Calculations on Mg8SSeTe6 (Pm) (+2% uniaxial strain along [010], other dimensions held) with HSE06 (remark: without LO-TO splitting) yield an ω_max(Γ) of 303 cm^-1.
Calculations on CHfN3Ta3 (Amm2) with SevenNet-l3i5 (machine-learned potential) (remark: without LO-TO splitting) yield an ω_max(Γ) of 648 cm^-1.
With MACE-MPA-0 (machine-learned potential), we obtain for AlO4W (Cmmm) (+2.4% biaxial strain in the (010) plane) (remark: doubtful: it relaxed to a cell whose proportions differ from the given one's by over 8%; without LO-TO splitting) an ω_max(Γ) of 699 cm^-1.
Calculations on MgIn3O (Pm-3m) with N12 (remark: without LO-TO splitting) yield an ω_max(Γ) of 163 cm^-1.
With GGA-PBEsol, we obtain for ordered Ta1.5Nb2.5Au (Amm2) (at 4 GPa) (remark: without LO-TO splitting) an ω_max(Γ) of 230 cm^-1.
Calculations on Bi2CaCdK2 (P-4m2) with r²SCAN (remark: without LO-TO splitting) yield an ω_max(Γ) of 193 cm^-1.
With HSE06, we obtain for CrNb3V2 (Cmmm) (remark: without LO-TO splitting) an ω_max(Γ) of 281 cm^-1.
Calculations on Zr2InAs (R3m) with r²SCAN (remark: without LO-TO splitting) yield an ω_max(Γ) of 270 cm^-1.
With HSE12s, we obtain for AlRh2Zn (P4/mmm) (remark: without LO-TO splitting) an ω_max(Γ) of 352 cm^-1.
With r²SCAN, we obtain for HgZn4Te5 (R3m) (at 2 GPa) (remark: without LO-TO splitting) an ω_max(Γ) of 204 cm^-1.
Calculations on CuPd2Pt (Cmmm) with GGA-PBEsol (remark: without LO-TO splitting) yield an ω_max(Γ) of 253 cm^-1.
Calculations on AgAlCd2Te4 (I-42m) with r²SCAN (remark: without LO-TO splitting) yield an ω_max(Γ) of 298 cm^-1.
Calculations on Pb8S3Se4Te (R3m) with PET-MAD-S 1.6 (machine-learned potential) (remark: without LO-TO splitting) yield an ω_max(Γ) of 226 cm^-1.
With SevenNet-l3i5 (machine-learned potential), we obtain for merenskyite (PdTe2) (+2% uniaxial strain along [11-20]) (remark: without LO-TO splitting) an ω_max(Γ) of 158 cm^-1.
With LDA, we obtain for rutile SnO2 (P42/mnm) (remark: without LO-TO splitting) an ω_max(Γ) of 758 cm^-1. When it is measured, the highest zone-centre phonon is 777 cm⁻¹ (rutile, single crystal, B2g mode).
Calculations on ordered In0.5Al0.5Se (C2/m) (on the lattice of InAlS2) with PET-OMAD-S (machine-learned potential) (remark: without LO-TO splitting) yield an ω_max(Γ) of 467 cm^-1.
With GGA-PBEsol, we obtain for Hg2MgTe6Zn3 (P3m1) (remark: without LO-TO splitting) an ω_max(Γ) of 273 cm^-1.
Calculations on Ga3InPSb3 (Pmm2) (on the lattice of InAl3PSb3) with r²SCAN (remark: without LO-TO splitting) yield an ω_max(Γ) of 307 cm^-1.
Calculations on ClK2ORb (P4/mbm) with r²SCAN (remark: without LO-TO splitting) yield an ω_max(Γ) of 298 cm^-1.
Calculations on HfZrGe2O8 (I-4m2) (+1.6% biaxial strain in the (100) plane) with GGA-PBEsol (remark: without LO-TO splitting) yield an ω_max(Γ) of 864 cm^-1.
Calculations on AuBa2 (P-3m1) with HSE06 (remark: without LO-TO splitting) yield an ω_max(Γ) of 82 cm^-1.
Calculations on Al4Ba2GeSi3 (P-4m2) with PET-MAD-S 1.6 (machine-learned potential) (remark: without LO-TO splitting) yield an ω_max(Γ) of 319 cm^-1.
Calculations on TeBr3 (Cm) (at 0.5 GPa) with optB88-vdW (remark: without LO-TO splitting) yield an ω_max(Γ) of 210 cm^-1.
Calculations on Sc2TeSe (P-6m2) with PET-OMAD-S (machine-learned potential) (remark: without LO-TO splitting) yield an ω_max(Γ) of 248 cm^-1.